{"formula": "cubic Ni₂₀V₃B₆", "sg": "Fm-3m", "xc": "r²SCAN", "heat of formation [eV atom⁻¹]": -0.31}
{"formula": "monoclinic SnHgTl₂Cl₄", "sg": "C2/m", "xc": "r²SCAN+rVV10", "heat of formation [eV atom⁻¹]": -1.02}
{"formula": "Rb2MoSe4", "sg": "Pnma", "xc": "r²SCAN+rVV10", "heat of formation [eV atom⁻¹]": -0.98}
{"formula": "cubic Zr₄O", "sg": "Pm-3m", "xc": "r²SCAN", "heat of formation [eV atom⁻¹]": -1.19}
{"formula": "orthorhombic Zn₃Mg₂", "sg": "Cmce", "xc": "r²SCAN", "heat of formation [eV atom⁻¹]": -0.10}
{"formula": "C8H10O4", "sg": "P21/c", "xc": "r²SCAN+rVV10", "heat of formation [eV atom⁻¹]": -0.44}
{"formula": "orthorhombic In₂Cu₃Pd₃", "sg": "Pmmm", "xc": "r²SCAN", "heat of formation [eV atom⁻¹]": -0.31}
{"formula": "orthorhombic Sn₆Ag₆La", "sg": "Immm", "xc": "r²SCAN", "heat of formation [eV atom⁻¹]": -0.11}
{"formula": "Cs2TlPu3O12", "sg": "C2/m", "xc": "r²SCAN", "heat of formation [eV atom⁻¹]": -2.28}
{"formula": "V4Si2N", "sg": "Pbam", "xc": "r²SCAN", "heat of formation [eV atom⁻¹]": -0.79}
{"formula": "Sc2VAuN", "sg": "P4/mmm", "xc": "r²SCAN", "heat of formation [eV atom⁻¹]": -1.16}
{"formula": "hexagonal IrSb", "sg": "P6₃/mmc", "xc": "r²SCAN", "heat of formation [eV atom⁻¹]": -0.23}
{"formula": "TlMnFe2Cl8", "sg": "P1", "xc": "r²SCAN+U+rVV10", "heat of formation [eV atom⁻¹]": -1.21}
{"formula": "Y5Sn4", "sg": "P63/mcm", "xc": "r²SCAN", "heat of formation [eV atom⁻¹]": -0.82}
{"formula": "orthorhombic GaMgBa₂", "sg": "Cmcm", "xc": "r²SCAN", "heat of formation [eV atom⁻¹]": -0.30}
{"formula": "monoclinic Cs₂SiTe₄", "sg": "C2/m", "xc": "r²SCAN+rVV10", "heat of formation [eV atom⁻¹]": -0.75}
{"formula": "SrScCu2", "sg": "P4/mmm", "xc": "r²SCAN", "heat of formation [eV atom⁻¹]": -0.06}
{"formula": "trigonal La₃ON₂", "sg": "P-3m1", "xc": "r²SCAN", "heat of formation [eV atom⁻¹]": -2.11}
{"formula": "orthorhombic Al₃Ag₅Sr₂", "sg": "Ibam", "xc": "r²SCAN", "heat of formation [eV atom⁻¹]": -0.23}
{"formula": "trigonal PuInMgCl₆", "sg": "P-31c", "xc": "r²SCAN+rVV10", "heat of formation [eV atom⁻¹]": -2.02}
{"formula": "tetragonal PdNb₂Zr₂", "sg": "I4/mmm", "xc": "r²SCAN", "heat of formation [eV atom⁻¹]": -0.30}
{"formula": "monoclinic Cr₂Sc₂Si₂C", "sg": "C2/m", "xc": "r²SCAN", "heat of formation [eV atom⁻¹]": -0.55}
{"formula": "orthorhombic Ca₂O₂F₅", "sg": "Cmmm", "xc": "r²SCAN", "heat of formation [eV atom⁻¹]": -2.73}
{"formula": "tetragonal CuPd₉Nb₂", "sg": "P4/mmm", "xc": "r²SCAN", "heat of formation [eV atom⁻¹]": -0.34}